{"compound": "tetragonal magnesium fluoride (101)/γ-Ca2GeO4(100) interface", "method": "r2SCAN+rVV10", "work of separation (WoS) [J/m2]": 0.575, "shortest interatomic distance across the interface [Å]": 2.07, "interface dipole potential step ΔV [eV]": 2.22}
{"compound": "Im-3m Nb(100) on I-42m NiSi3P4(100)", "method": "r2SCAN+rVV10", "shortest interatomic distance across the interface [Å]": 2.40, "interface dipole potential step ΔV [eV]": -1.16}
{"compound": "palladium(111) in contact with hafnium oxide (101) (tetragonal zirconia type)", "method": "r2SCAN+rVV10 with HSE06 band edges", "barrier height ΦBn [eV]": 3.14}
{"compound": "face-centered cubic platinum(111)/rhombohedral boron subarsenide (10-11) interface, coincidence cell 2", "method": "r2SCAN+rVV10", "shortest interatomic distance across the interface [Å]": 2.12, "interface dipole potential step ΔV [eV]": -0.0297}
{"compound": "monoclinic yttrium tantalate (010) on top of titanium dioxide (100) (P42/mnm)", "method": "r2SCAN+rVV10 with HSE06 band edges", "valence band lineup (YTaO4 measured from TiO2) [eV]": -0.639, "conduction band lineup (YTaO4 measured from TiO2) [eV]": 1.62}
{"compound": "orthorhombic calcium chloride (010) on top of tetragonal copper gallium diselenide (101)", "method": "r2SCAN+rVV10 with HSE06 band edges", "valence band lineup (CaCl2 measured from CuGaSe2) [eV]": -2.82, "conduction band lineup (CaCl2 measured from CuGaSe2) [eV]": 2.86}
{"compound": "Pm-3m ScPt(110) on P31c Si3N4(10-10)", "method": "r2SCAN+rVV10", "remark": "this method failed a lab check: work of separation", "work of separation (WoS) [J/m2]": 3.10}
{"compound": "anosovite-type tantalum(V) nitride (110) on top of hexagonal gallium nitride (11-20)", "method": "r2SCAN+rVV10 with HSE06 band edges", "valence band lineup (Ta3N5 measured from GaN) [eV]": -0.138, "conduction band lineup (Ta3N5 measured from GaN) [eV]": -1.10}